[ωB97M-V/C-PCM//B3LYP-D4] the aqueous oxidation of the Si-Si bond of SiH3-SiH3 (a cluster model of silicon) by H2O2, 4 further explicit waters, etchant at 1 mol/L, multistep oxidation (remark: this method missed its lab check; the change with temperature is unreliable): lg(k/s⁻¹) per bond from Eyring theory at 80 °C and c(etchant) = 1 mol/L = -8.2
[PBE0-D3(BJ)/SMD//B3LYP-D4] water-induced Al–N bond scission in aqueous AlCl2(H2O)-NH2 (a molecular model of AlN), 3 further explicit waters, in pure water, hydrolysis (remark: this method missed its lab check; the change with temperature is unreliable; the metal has fewer neighbors than in many solids, so may react far more easily than its film; the metal may hold too few waters; ωB97M-V's barriers on metals are below measured ones): per-bond log10 TST rate (rate in s⁻¹) in water alone at T = 80 °C = 7.0, per-bond log10 TST rate (rate in s⁻¹) in water alone at T = 160 °C = 6.8